Computed values

With hybrid DFT (HSE06), we obtain for CdHgSeTe (P3m1) a computed width of the largest electronic gap close to E$_{F}$ of 0.255 eV and a computed energy of the lowest unoccupied state relative to the highest occupied state of 0.255 eV.
With DFT-PBE, we obtain for a freestanding sheet of diantimony tritelluride a computed width of the largest electronic gap close to E$_{F}$ of 0.656 eV and a computed energy of the lowest unoccupied state relative to the highest occupied state of 0.656 eV.
With DFT-PBEsol, we obtain for Hg$_{2}$CdTe$_{3}$ (C2) a computed width of the largest electronic gap close to E$_{F}$ of 0.681 eV and a computed energy of the lowest unoccupied state relative to the highest occupied state of 0.681 eV.
Experimentally, undoped AgGaS2 (chalcopyrite, I-42d) has a band gap of 2.7 eV (298 K). Calculations on As replacing S (As$_{\mathrm{S}}$) in tetragonal silver gallium disulfide (substitution level 1/16) with r²SCAN+D4 yield a computed width of the largest electronic gap close to E$_{F}$ of 0.938 eV and a computed energy of the lowest unoccupied state relative to the highest occupied state of 0.460 eV.